First-principles data

beta-LaS2(100) surface, 12.1-Å-thick slab; HSE; electron affinity χ: 3.34 eV